{"formula": "bare Cu(111)", "case": "reaction Hf(MeCp)2Me2 → C14H19Hf* + H* (by C-H scission; Hf(MeCp)2Me2 = dimethylbis(methylcyclopentadienyl)hafnium), 1.48 nm² cell", "xc": "RPBE//r2SCAN+rVV10", "remark": "r2SCAN+rVV10 missed its lab check on barriers", "activation energy Ea referenced to the adsorbed state [eV]": 1.82, "transition-state energy relative to the separated reactants [eV]": 2.45}
{"formula": "OH-terminated amorphous SiO₂ (4.1 OH nm⁻²)", "case": "reaction C4H11O2Si* + H2O → C4H12O3Si + H* at a full inhibitor layer of butyltrihydroxysilane (bound by Si(nBu)(OH)3 + H* → SiC4H11O2* + H2O; 2.8 per nm²), supercell area 1.45 nm², p_gas = 10 Pa", "xc": "transition-state theory on ωB97M-V//r2SCAN+rVV10", "remark": "r2SCAN+rVV10 missed its lab check on layers' densities and losses; one patch of a glass that a learned potential made; the slab has a lower form", "log10 of the net rate per site in s⁻¹ at 150 °C, for this reaction in the absence of competing ones": -12.3, "log10 of the net rate per site in s⁻¹ at 250 °C, for this reaction in the absence of competing ones": -10.0, "log10 of the net rate per site in s⁻¹ at 350 °C, for this reaction in the absence of competing ones": -8.4, "log10 of the net rate per site in s⁻¹ at 450 °C, for this reaction in the absence of competing ones": -7.2}
{"formula": "amorphous HfO2 with 6.7 OH per nm²", "case": "reaction O-H* + LaCp3 → O-La(C5H5)2* + CpH (LaCp3 = tris(cyclopentadienyl)lanthanum) at a full inhibitor layer of (dimethylamino)trimethylsilane (bound by SiMe3(NMe2) + H* → SiC3H9* + C2H7N; 2.5 per nm²), 1.19 nm² cell", "xc": "HSE06-D3(BJ)//r2SCAN+rVV10", "remark": "not checked against measurements; one patch of a glass that a learned potential made", "transition-state energy relative to the separated reactants [eV]": 1.02, "activation energy Ea referenced to the adsorbed state [eV]": 2.26, "ETS(inhibited) − ETS(uninhibited), each at its best site [eV]": 2.36, "ΔE_rxn (separated reactants → adsorbed products) [eV]": 0.62, "energy of the separated products relative to the separated reactants [eV]": -0.30}
{"formula": "bare ruthenium(0001)", "case": "reaction CCTBA → C12H9Co2O6* + H* (by C-H scission; CCTBA = dicobalt hexacarbonyl tert-butylacetylene) at a full inhibitor layer of aniline (bound by aniline → C6H6N* + ½ H2; 1.9 per nm²), less one molecule per cell,, slab cell with a surface area of 1.57 nm²", "xc": "optB88-vdW//r2SCAN+rVV10", "remark": "not checked against measurements", "transition-state energy relative to the separated reactants [eV]": -5.93, "activation energy Ea referenced to the adsorbed state [eV]": 0.12, "ETS(inhibited) − ETS(uninhibited), each at its best site [eV]": -0.36, "ΔE_rxn (separated reactants → adsorbed products) [eV]": -6.62}
{"formula": "bare TiN(100)", "case": "reaction CoCp2 → Co(C5H5)* + C5H5* (CoCp2 = bis(cyclopentadienyl)cobalt), 1.16 nm² cell", "xc": "rev-vdW-DF2//r2SCAN+rVV10", "remark": "not checked against measurements; a structure isn't fully relaxed; its electronic state is in doubt", "energy change from isolated reactants to adsorbed products, surface annealed [eV]": -2.64}
{"formula": "bare tungsten(110)", "case": "reaction [C2H3O2]* + Hf(MeCp)2Me2 → Me* + [C2H3O2]Hf(MeCp)2Me* (Hf(MeCp)2Me2 = dimethylbis(methylcyclopentadienyl)hafnium) at a full inhibitor layer of acetic acid (bound by AcOH → C2H3O2* + ½ H2; 7.4 per nm²), supercell area 1.48 nm², p_gas = 10 Pa", "xc": "transition-state theory on r2SCAN+rVV10", "remark": "not checked against measurements; from a constrained structure, not a true saddle; with estimated vibrations", "log10 of the prefactor of the reaction from the adsorbed state in s⁻¹ at 250 °C": 11.3, "log10 of the surface reaction rate constant relative to the adsorbed state, k in s⁻¹, T = 250 °C": -52.5}